Calculated properties

| compound | symmetry | method | bulk modulus [GPa] |
|---|---|---|---|
| In3NPAs | Cm | DFT (PBE) | 67 |
| HfTi7Si8 | Pm | PET-MAD-S 1.6 (machine-learned potential) | 138 |
| Pd2AuAgCu2Sn2 | Pm | PET-OMAD-S (machine-learned potential) | 116 |
| MgCdZn2Ge2O8 | Imm2 | MACE-MPA-0 (machine-learned potential) | 142 |
| CsScMoWO8 | P3m1 | r2SCAN meta-GGA | 30 |
| Si4SnGe3 | Fmm2 | DFT (PBE) | 68 |
| LuB2C2 | P4/mbm | DFT (PBEsol) | 194 |
| ZrTaNb2N4 | P3m1 | DFT (PBEsol) | 325 |
| TaPbSeS | P31m | PET-OMat-S (machine-learned potential) | 59 |
| BiScTe3 | Cm | PBE+D3(BJ) | 37 |
| Au3NbSeS3 | R3m | DFT (PBE) | 35 |
| Ag3TaS2Te2 | Cmm2 | PET-OMat-S (machine-learned potential) | 21 |